Calculated properties

P-62m Pt2Ge(10-11) on Immm RbO(011) by r2SCAN+rVV10 with HSE06 band edges (remark: this method failed a lab check: a barrier's change between two metals on one substrate) → Schottky barrier height for electrons 2.62 eV, Schottky barrier height for holes 0.88 eV
La(111) on LaInO3(100) (orthorhombic perovskite structure) by r2SCAN+rVV10 with HSE06 band edges (remark: the interface didn't stay intact) → Schottky barrier height for electrons 0.84 eV
LuSi on ZnO(0001) by r2SCAN with HSE06 band edges (remark: this method failed its lab check) → Schottky barrier height for electrons -0.95 eV, Schottky barrier height for holes 3.45 eV
La in place of Co at the interface of CoSi2(001) on Si(001), sevenfold, 1.69×10¹⁴ per cm² by r²SCAN (remark: another sort of site lies lower; an idealized interface; this method failed its lab check) → n-type Schottky barrier height 0.07 eV, SBH for holes 0.70 eV
YGa₂(11-20) contact on CaIn₂P₂(0001) by r2SCAN+rVV10 with HSE06 band edges (remark: this method failed a lab check: a barrier's change between two metals on one substrate) → Schottky barrier height for electrons 0.88 eV, Schottky barrier height for holes 0.26 eV
Pb on BeTe(110) by r2SCAN with HSE06 band edges (remark: this method failed a lab check: a barrier's change between two contacts on one III–V crystal; this method failed a lab check: a barrier's change between two nitrides or other such compounds on Si or Ge) → Schottky barrier height for electrons 1.74 eV, Schottky barrier height for holes 0.67 eV
NiGe on 3C-SiC(110) by r2SCAN with HSE06 band edges (remark: this method failed its lab check) → Schottky barrier height for electrons 0.83 eV, Schottky barrier height for holes 1.39 eV
Ru₂B₃ on 6H-SiC(000-1) by r2SCAN with HSE06 band edges (remark: this method failed its lab check) → Schottky barrier height for electrons 0.85 eV, Schottky barrier height for holes 2.06 eV
Ru on H-terminated diamond(110) by r2SCAN with HSE06 band edges (remark: this method failed its lab check) → Schottky barrier height for electrons 4.91 eV, Schottky barrier height for holes 0.39 eV
PtTe on AlN(000-1) by r2SCAN with HSE06 band edges (remark: this method failed its lab check) → Schottky barrier height for electrons 3.74 eV, Schottky barrier height for holes 1.87 eV
I4/mmm TiH2(101) on Immm Sr2PdO3(001) by r2SCAN+rVV10 with HSE06 band edges (remark: this method failed a lab check: a barrier's change between two metals on one substrate) → Schottky barrier height for electrons 0.43 eV, Schottky barrier height for holes 1.60 eV
Hf₀.₆La₀.₄O₁.₅₄N₀.₁₇/GaN by r2SCAN with hybrid band edges (remark: a learned potential made the glass; this method failed a lab check: barrier for electrons) → conduction band offset (Hf₀.₆La₀.₄O₁.₅₄N₀.₁₇ minus GaN) 1.654 eV
Y₃Ge₅ on H-terminated diamond(001) by r2SCAN with HSE06 band edges (remark: this method failed its lab check) → Schottky barrier height for electrons 3.69 eV, Schottky barrier height for holes 1.60 eV
P63/mmc V2AlC(0001) on Cmc21 Si2N2O(010) by r2SCAN+rVV10 with HSE06 band edges (remark: this method failed a lab check: a barrier's change between two metals on one substrate) → Schottky barrier height for electrons 3.62 eV, Schottky barrier height for holes 3.03 eV
Imm2 Cu2GeTe3(010) on P63/mmc MoSe2(0001) by r2SCAN+rVV10 with HSE06 band edges (remark: this method failed a lab check: a barrier's change between two metals on one substrate) → Schottky barrier height for electrons 0.74 eV, Schottky barrier height for holes 0.66 eV
Zr₀.₆Nb₀.₄O₂.₂/GaN by r2SCAN with hybrid band edges (remark: a learned potential made the glass; this method failed a lab check: barrier for electrons) → conduction band offset (Zr₀.₆Nb₀.₄O₂.₂ minus GaN) 1.014 eV
MoB₂(01-12) contact on cubic HfO₂(111) by r2SCAN+rVV10 with HSE06 band edges (remark: this method failed a lab check: a barrier's change between two metals on one substrate) → Schottky barrier height for electrons 1.95 eV, Schottky barrier height for holes 3.48 eV
Ag₃Sn(001) contact on AgCu₂PS₄(110) by r2SCAN+rVV10 with HSE06 band edges (remark: this method failed a lab check: a barrier's change between two metals on one substrate) → Schottky barrier height for electrons 1.41 eV, Schottky barrier height for holes 1.09 eV
Fm-3m Co(100) on R-3c AlF3(01-12) by r2SCAN+rVV10 with HSE06 band edges (remark: this method failed a lab check: a barrier's change between two metals on one substrate) → Schottky barrier height for electrons 1.99 eV, Schottky barrier height for holes 8.76 eV
Ga₀.₈Y₀.₂O₁.₅/GaN by r2SCAN with hybrid band edges (remark: a learned potential made the glass; this method failed a lab check: barrier for electrons) → conduction band offset (Ga₀.₈Y₀.₂O₁.₅ minus GaN) 0.724 eV
Ni₃B on AlGaN₂(000-1) by r2SCAN with HSE06 band edges (remark: this method failed its lab check) → Schottky barrier height for electrons 1.98 eV, Schottky barrier height for holes 2.21 eV
NiSi₂ on Si(111), with In segregation by r2SCAN with HSE06 band edges (remark: this method failed its lab check) → Schottky barrier height for electrons 0.64 eV, Schottky barrier height for holes 0.48 eV
ZrGa₂ on β-Ga₂O₃(001) by r2SCAN with HSE06 band edges (remark: this method failed its lab check) → Schottky barrier height for electrons -0.03 eV, Schottky barrier height for holes 4.21 eV
NbAl₃ on Si(110) by r2SCAN with HSE06 band edges (remark: this method failed its lab check) → Schottky barrier height for electrons 0.42 eV, Schottky barrier height for holes 0.70 eV